Computed values

compound & space group & functional & result \\
\hline
PuNBr & No. 129 & r²SCAN+rVV10 & effective density of valence states at 300 K 1.8e+20 per cm³; distance to the next valence band of its spin 0.00 eV; distance to the valence top of the other spin 1.33 eV \\
Mo$_4$AlS$_8$ & No. 216 & r²SCAN & effective density of valence states at 300 K 2.9e+20 per cm³; distance to the next valence band of its spin 0.03 eV; distance to the valence top of the other spin 0.09 eV \\
Mn$_2$GeSe$_4$ & No. 82 & r²SCAN+rVV10 & effective density of valence states at 300 K 1.1e+20 per cm³; distance to the next valence band of its spin 0.00 eV; distance to the valence top of the other spin 0.27 eV \\
InCuKCl$_6$ & No. 5 & r²SCAN+rVV10 & effective density of valence states at 300 K 5e+20 per cm³; distance to the next valence band of its spin 0.55 eV; distance to the valence top of the other spin 0.18 eV \\
NpPdNiO$_6$ & No. 163 & r²SCAN+U & effective density of valence states at 300 K 7.2e+20 per cm³; distance to the next valence band of its spin 0.00 eV; distance to the valence top of the other spin 0.44 eV \\
Np$_3$BiRb$_4$S$_8$ & No. 166 & r²SCAN+rVV10 & effective density of valence states at 300 K 9.5e+19 per cm³; distance to the next valence band of its spin 0.00 eV; distance to the valence top of the other spin 2.02 eV \\
HfCuF$_6$ & No. 225 & r²SCAN & effective density of valence states at 300 K 3.8e+20 per cm³; distance to the next valence band of its spin 0.85 eV; distance to the valence top of the other spin 0.76 eV \\
Cr$_3$Mg$_2$O$_8$ & No. 2 & r²SCAN+U & effective density of valence states at 300 K 1.1e+20 per cm³; distance to the next valence band of its spin 0.08 eV; distance to the valence top of the other spin 1.20 eV \\
NiP4O12 & C2/c & r²SCAN+U & effective density of valence states at 300 K 2.6e+20 per cm³; distance to the next valence band of its spin 0.02 eV; distance to the valence top of the other spin 0.37 eV \\
ZnCr2PaO8 & F222 & r²SCAN+U & effective density of valence states at 300 K 7.2e+20 per cm³; distance to the next valence band of its spin 0.05 eV; distance to the valence top of the other spin 1.85 eV \\
Pu$_2$UK$_3$S$_6$ & No. 12 & r²SCAN+rVV10 & effective density of valence states at 300 K 4.8e+20 per cm³; distance to the next valence band of its spin 0.00 eV; distance to the valence top of the other spin 2.51 eV \\
Yb2Mn2O7 & Fd-3m & r²SCAN+U & effective density of valence states at 300 K 3.4e+20 per cm³; distance to the next valence band of its spin 0.00 eV; distance to the valence top of the other spin 0.33 eV \\
C$_8$H$_{12}$Cu$_2$O$_8$P$_2$ & No. 14 & r²SCAN+rVV10 & effective density of valence states at 300 K 1.1e+20 per cm³; distance to the next valence band of its spin 0.15 eV; distance to the valence top of the other spin 0.05 eV \\
FeCoF$_6$ & No. 2 & r²SCAN+U & effective density of valence states at 300 K 6.5e+20 per cm³; distance to the next valence band of its spin 0.32 eV; distance to the valence top of the other spin 0.41 eV \\
V$_2$O$_4$H & No. 6 & r²SCAN+U & effective density of valence states at 300 K 3.4e+20 per cm³; distance to the next valence band of its spin 0.23 eV; distance to the valence top of the other spin 2.00 eV \\
VNaRb$_2$I$_6$ & No. 12 & r²SCAN+U+rVV10 & effective density of valence states at 300 K 6.1e+19 per cm³; distance to the next valence band of its spin 0.00 eV; distance to the valence top of the other spin 0.04 eV \\
CrCuAsO$_6$ & No. 102 & r²SCAN+U & effective density of valence states at 300 K 3.5e+20 per cm³; distance to the next valence band of its spin 0.00 eV; distance to the valence top of the other spin 0.42 eV \\
SnLi$_2$KF$_8$ & No. 2 & r²SCAN & effective density of valence states at 300 K 1.1e+21 per cm³; distance to the next valence band of its spin 0.22 eV; distance to the valence top of the other spin 0.35 eV \\
NiAg$_2$CaF$_6$ & No. 59 & r²SCAN+U & effective density of valence states at 300 K 1.9e+21 per cm³; distance to the next valence band of its spin 0.00 eV; distance to the valence top of the other spin 0.14 eV \\
CuSb$_6$O$_{16}$S$_2$ & No. 2 & r²SCAN+rVV10 & effective density of valence states at 300 K 2e+20 per cm³; distance to the next valence band of its spin 0.13 eV \\
Cr$_8$FeZn$_3$S$_{16}$ & No. 160 & r²SCAN & effective density of valence states at 300 K 2.1e+20 per cm³; distance to the next valence band of its spin 0.70 eV; distance to the valence top of the other spin 0.64 eV \\
Cr$_3$NiY$_4$O$_{12}$ & No. 2 & r²SCAN+U & effective density of valence states at 300 K 2.8e+20 per cm³; distance to the next valence band of its spin 0.05 eV; distance to the valence top of the other spin 0.16 eV \\
BaMoP$_2$O$_8$ & No. 147 & r²SCAN+U & effective density of valence states at 300 K 3.6e+20 per cm³; distance to the next valence band of its spin 0.15 eV; distance to the valence top of the other spin 1.29 eV \\
CrPO4 & Pnma & r²SCAN+U & effective density of valence states at 300 K 2.5e+20 per cm³; distance to the next valence band of its spin 0.00 eV; distance to the valence top of the other spin 0.88 eV \\
MnFeB$_2$O$_6$ & No. 2 & r²SCAN+U & effective density of valence states at 300 K 2.2e+19 per cm³; distance to the next valence band of its spin 0.75 eV; distance to the valence top of the other spin 0.56 eV \\
BaCrF6 & C2/m & r²SCAN+U & effective density of valence states at 300 K 2.3e+20 per cm³; distance to the next valence band of its spin 0.09 eV; distance to the valence top of the other spin 1.25 eV \\
MnCoZnF$_6$ & No. 163 & r²SCAN+U & effective density of valence states at 300 K 2.2e+20 per cm³; distance to the next valence band of its spin 0.00 eV; distance to the valence top of the other spin 1.37 eV \\
NiAg$_3$Na$_3$F$_8$ & No. 166 & r²SCAN+U & effective density of valence states at 300 K 6.8e+20 per cm³; distance to the next valence band of its spin 0.00 eV; distance to the valence top of the other spin 0.03 eV \\
K2Np3VO12 & C2/m & r²SCAN & effective density of valence states at 300 K 1.1e+20 per cm³; distance to the next valence band of its spin 0.76 eV; distance to the valence top of the other spin 0.94 eV \\
Pu$_3$CoRb$_2$O$_{12}$ & No. 166 & r²SCAN & effective density of valence states at 300 K 1.1e+21 per cm³; distance to the next valence band of its spin 0.01 eV; distance to the valence top of the other spin 0.34 eV \\
PuCsGeS$_4$ & No. 2 & r²SCAN+rVV10 & effective density of valence states at 300 K 8e+20 per cm³; distance to the next valence band of its spin 0.02 eV; distance to the valence top of the other spin 1.02 eV \\
CaMnTiP$_3$O$_{12}$ & No. 9 & r²SCAN+U & effective density of valence states at 300 K 6.9e+19 per cm³; distance to the next valence band of its spin 0.35 eV; distance to the valence top of the other spin 0.92 eV \\